V_O defect in the interface region of a-La$_{2}$O$_{3}$ on a-SiO$_{2}$, 1.8 Å into the amorphous La2O3 from interface 1, total charge 0, reaction: the O vacancy + H2 → 2 H on its cations / HISS (remark: one path at one site in one model; a lower spin state wasn't relaxed; not checked against measurements) / energy of the transition state with respect to the neutral site plus free H$_{2}$: 0.47 eV
vacant O site near the junction of SiO$_{2}$ with the (001) surface of Si, 0.0 Å into the Si from interface 1, total charge 0, reaction: Si-Si + H2 → Si-H + H-Si / r²SCAN+rVV10 (remark: one path at one site in one model; not checked against measurements) / energy of the transition state with respect to the neutral site plus free H$_{2}$: 2.22 eV
V_O defect in the interface region of a-Al$_{2}$O$_{3}$ on a-In$_{3}$GaZn$_{2}$O$_{8}$, 6.6 Å into the amorphous In3GaZn2O8 from interface 2, total charge 0, reaction: the O vacancy + H2 → 2 H on its cations / RPBE (remark: one path at one site in one model; the H2 is bound to the site; an end point may not be fully relaxed; more than one step, with one saddle converged; not checked against measurements) / energy of the transition state with respect to the neutral site plus free H$_{2}$: 2.16 eV
an O vacancy near the interface of amorphous HfO2 on amorphous SiO2, 0.3 Å into the amorphous HfO2 from interface 1, total charge 0, reaction: the O vacancy + H2 → 2 H on its cations / r²SCAN (remark: one path at one site in one model; the H2 is bound to the site; not checked against measurements) / energy of the transition state with respect to the neutral site plus free H$_{2}$: 0.72 eV / final-state energy, E$_{FS}$, with the bare neutral site and H$_{2}$ in the gas phase as the energy zero: -0.65 eV
an O vacancy near the interface of amorphous HfO2 on amorphous InGaZnO4, 0.7 Å into the amorphous HfO2 from interface 2, total charge 0, reaction: the O vacancy + H2 → 2 H on its cations / r²SCAN+rVV10 (remark: one path at one site in one model; a lower spin state wasn't relaxed; not checked against measurements) / energy of the transition state with respect to the neutral site plus free H$_{2}$: 0.68 eV
near-interface regular Al–O bond, a-Al$_{2}$O$_{3}$ on a-InGa$_{3}$Zn$_{2}$O$_{8}$, 0.1 Å into the amorphous InGa3Zn2O8 from interface 1, total charge 0, reaction: among the atoms of Al-O + H2, a step that breaks In-O and H-H and forms In-H, Zn-O and O-H / RPBE (remark: one path at one site in one model; a more direct path may be much lower; not checked against measurements) / energy of the transition state with respect to the neutral site plus free H$_{2}$: 2.74 eV
regular Al-O bond near the interface of amorphous Al2O3 on β-Ga2O3(-201), 1.7 Å into the amorphous Al2O3 from interface 1, total charge 0, reaction: among the atoms of Al-O + H2, a step that breaks Al-O and forms Al-H / HSE06 (remark: one path at one site in one model; a more direct path may be much lower; an end point may not be fully relaxed; not checked against measurements) / energy of the transition state with respect to the neutral site plus free H$_{2}$: 2.58 eV
V_O defect in the interface region of a-SiO$_{2}$ on a-InGaZnO$_{4}$, 6.3 Å into the amorphous InGaZnO4 from interface 2, total charge 0, reaction: the O vacancy + H2 → 2 H on its cations / HSE06 (remark: one path at one site in one model; an end point may not be fully relaxed; more than one step, with one saddle converged; not checked against measurements) / energy of the transition state with respect to the neutral site plus free H$_{2}$: 1.38 eV
regular Si-O bond near the interface of HfO2/SiO2 on Si0.75Ge0.25(001) strained to Si, 0.5 Å into the amorphous SiO2 from interface 1, the upper (001) face of Si0.75Ge0.25 against SiO2, total charge 0, reaction: Si-O + H2 → Si-H + H-O / RPBE (remark: one path at one site in one model; may include a change elsewhere in the stack; not checked against measurements) / energy of the transition state with respect to the neutral site plus free H$_{2}$: 2.32 eV / final-state energy, E$_{FS}$, with the bare neutral site and H$_{2}$ in the gas phase as the energy zero: 1.48 eV
vacant O site near the junction of Si$_{4}$O$_{5}$N$_{2}$ with the (001) surface of Si, 0.8 Å into the amorphous Si4O5N2 from interface 1, total charge 0, reaction: among the atoms of Si-Si + H2, a step that breaks H-H and forms Si-H and Si-H / r²SCAN+rVV10 (remark: one path at one site in one model; a more direct path may be much lower; not checked against measurements) / energy of the transition state with respect to the neutral site plus free H$_{2}$: 1.00 eV
V_O defect in the interface region of a-HfO$_{2}$ on a-In$_{3}$GaZn$_{2}$O$_{8}$, 0.5 Å into the amorphous In3GaZn2O8 from interface 2, total charge 0, reaction: the O vacancy + H2 → 2 H on its cations / RPBE (remark: one path at one site in one model; may include a change elsewhere in the stack; not checked against measurements) / energy of the transition state with respect to the neutral site plus free H$_{2}$: 2.19 eV / final-state energy, E$_{FS}$, with the bare neutral site and H$_{2}$ in the gas phase as the energy zero: 1.43 eV
a regular Ga-O bond near the interface of amorphous Al2O3 on amorphous InGaZnO4, 2.3 Å into the amorphous InGaZnO4 from interface 1, total charge 0, reaction: among the atoms of Ga-O + H2, a step that breaks Ga-O, In-O, In-O, In-O, Zn-O, Zn-O, Zn-O, O-Al and H-H and forms In-O, In-O, Zn-O, Zn-H, Zn-O, O-H and O-Al / r²SCAN+rVV10 (remark: one path at one site in one model; a more direct path may be much lower; may include a change elsewhere in the stack; not checked against measurements) / energy of the transition state with respect to the neutral site plus free H$_{2}$: 1.37 eV
a regular Si-O bond near the interface of SiO2 on Si0.75Ge0.25(001) strained to Si, 0.6 Å into the Si0.75Ge0.25 from interface 1, total charge 0, reaction: Si-O + H2 → Si-H + H-O / HSE06 (remark: one path at one site in one model; not checked against measurements) / energy of the transition state with respect to the neutral site plus free H$_{2}$: 2.57 eV / final-state energy, E$_{FS}$, with the bare neutral site and H$_{2}$ in the gas phase as the energy zero: 1.90 eV
regular Si-O bond near the interface of SiO2 on Si0.5Ge0.5(001) strained to Si, 0.6 Å into the Si0.5Ge0.5 from interface 1, total charge 0, reaction: Si-O + H2 → Si-H + H-O / RPBE (remark: one path at one site in one model; not checked against measurements) / energy of the transition state with respect to the neutral site plus free H$_{2}$: 2.77 eV / final-state energy, E$_{FS}$, with the bare neutral site and H$_{2}$ in the gas phase as the energy zero: 2.16 eV
V_O defect in the interface region of a-HfO$_{2}$ on a-In$_{2}$O$_{3}$, 1.6 Å into the amorphous In2O3 from interface 2, total charge 0, reaction: the O vacancy + H2 → 2 H on its cations / HISS (remark: one path at one site in one model; may include a change elsewhere in the stack; not checked against measurements) / energy of the transition state with respect to the neutral site plus free H$_{2}$: 1.62 eV / final-state energy, E$_{FS}$, with the bare neutral site and H$_{2}$ in the gas phase as the energy zero: 0.54 eV
an O vacancy near the interface of amorphous Al2O3 on amorphous InGaZn4O7, 1.4 Å into the amorphous InGaZn4O7 from interface 2, total charge 0, reaction: the O vacancy + H2 → 2 H on its cations / HSE06 (remark: one path at one site in one model; not checked against measurements) / energy of the transition state with respect to the neutral site plus free H$_{2}$: 1.51 eV / final-state energy, E$_{FS}$, with the bare neutral site and H$_{2}$ in the gas phase as the energy zero: 0.22 eV